W<sub>2</sub>CoNi(110) surface (space group Pmmm, #47), 8.7 Å film | GGA-PBE | density of states within about 0.2 eV of the Fermi energy 1.072 states/eV per atom
K<sub>5</sub>NaSb<sub>2</sub> (space group P3m1, #156) | rev-vdW-DF2 (remark: doubtful: it includes the strain energy of another functional's geometry) | mixing enthalpy with respect to P63/mmc Na<sub>3</sub>Sb and P63/mmc K<sub>3</sub>Sb 19.83 meV per atom
WMo<sub>2</sub>Si<sub>6</sub> (space group C222, #21) | GGA-PBE (remark: doubtful) | G<sub>Hill</sub> 149.1 GPa | VRH-averaged elastic modulus E 362.1 GPa | ν<sub>VRH</sub> 0.214 | polycrystalline longitudinal elastic wave velocity v<sub>l</sub> 7.449 km s⁻¹ | S-wave velocity of the polycrystalline material 4.494 km s⁻¹ | Debye temperature from elastic constants 619.8 K
AlBN<sub>2</sub>(11-20) surface (space group R3m, #160), 8.5 Å film | SevenNet-0 (machine-learned potential) | surface energy γ 1.04 J/m²
WMoSi<sub>4</sub> (space group Imma, #74) | SevenNet-0 (machine-learned potential) | bulk modulus B<sub>0</sub> 213 GPa
In<sub>4</sub>GaP<sub>3</sub>As<sub>2</sub>(11-20) surface (space group R3m, #160), 6.2 Å film | LAK | ionization energy 5.40 eV
CsTlClBr (space group P4mm, #99), substitutional lead impurity at the thallium site (PbTl), 1 in 8 | GGA-PBE (remark: doubtful) | d<sub>avg</sub> (doped site to nearest atom) 2.748 Å
In<sub>2</sub>Ga<sub>2</sub>P<sub>3</sub>As (space group Cm, #8) | GFN1-xTB (tight binding) | volume 24.4 Å^3/atom
Ga3Al2P2As3 (space group R3m), (11-20) surface, 6.0 Å film | GGA-PBE | average nearest-neighbor distance ⟨d<sub>NN</sub>⟩ 2.415 Å | extent of the slab's atomic coordinates along the surface normal 4.590 Å | shortest interatomic contact 2.330 Å
chalcopyrite AgGaS<sub>2</sub>(110) surface (space group I-42d, #122), 14.0 Å film | PBE0@PBE | EA 3.75 eV
TaZrN(100) surface (space group P4/nmm, #129), 4.6 Å film | GGA-PBEsol | vacuum work function 4.07 eV
TaInPI (space group P3m1), sheet, 2 layers | DFT-LDA (remark: doubtful) | vacuum work function 3.40 eV
In2PAs (space group P-4m2), Si substituting for As, 1 in 8 | GGA-PBE | unit cell dimension a 4.286 Å | lattice parameter c 6.073 Å | average nearest-neighbor distance at the 4-coordinate dopant site 2.584 Å | volume change per atom -0.383 %
TiSn<sub>2</sub>Se<sub>6</sub> (space group P-3m1, #164) | DFT-LDA | computed energy gap between occupied and unoccupied states 0.000 eV
Gd<sub>4</sub>O<sub>4</sub>SeS (space group P2/m, #10) | SevenNet-l3i5 (machine-learned potential) | mixing enthalpy with respect to P-3m1 Gd<sub>2</sub>O<sub>2</sub>Se and P-3m1 Gd<sub>2</sub>O<sub>2</sub>S 4.470 meV per atom
HfNi, thin (001)-oriented layer, about 8 Å thick | GGA-PBEsol | unit cell dimension a 3.214 Å | b 9.703 Å | average nearest-neighbor distance ⟨d<sub>NN</sub>⟩ 2.550 Å | z<sub>max</sub> − z<sub>min</sub> of the atomic positions 5.932 Å
GeSi<sub>5</sub> (space group Imm2, #44) | PET-OMAD-S (machine-learned potential) | volume 20.4 Å^3/atom
LiAuSn(11-20) surface (space group P6<sub>3</sub>/mmc, #194), 9.5 Å film | GGA-PBE | density of states within about 0.2 eV of the Fermi energy 0.499 states/eV per atom
alpha-TeO<sub>2</sub> (space group P4<sub>1</sub>2<sub>1</sub>2, #92), neutral tellurium monovacancy (VTe), 24-atom cell | r2SCAN meta-GGA | computed max. energy gap near E<sub>F</sub> 1.861 eV | computed energy gap between occupied and unoccupied states 1.861 eV; vs experiment: undoped TeO2 (α, P41212): optical gap 3.75 eV
AuAlO2 (space group R-3m), (11-20) surface, 7.2 Å film | GGA-PBEsol | ionization energy 4.61 eV
Mg<sub>2</sub>HfSiAs<sub>4</sub> (space group I-4, #82), substitutional indium impurity at the silicon site (InSi), 1 in 4 | GGA-PBE (remark: doubtful) | cell spin magnetic moment 0.334 μ_B | largest local spin magnetic moment μ<sub>spin</sub> 0.032 μ_B
Pd<sub>4</sub>SiGe<sub>3</sub> (space group Pm, #6) | WC | density of states within about 0.4 eV of the Fermi energy 0.279 states/eV per atom | mixing enthalpy with respect to Pnma PdGe and Pnma PdSi 3.538 meV per atom
SnSSe (space group C2/m, #12), nanosheet, 3 layers | PBEsol+D3 | directionally averaged hole effective mass (harmonic mean) 0.598 mₑ
LaMn<sub>2</sub>Ge<sub>2</sub>(101) surface (space group I4/mmm, #139), 7.6 Å film | GGA-PBE | density of states within about 0.2 eV of the Fermi energy 0.741 states/eV per atom | spin polarization ratio near the Fermi energy -10.55 % | largest local spin magnetic moment μ<sub>spin</sub> 3.084 μ_B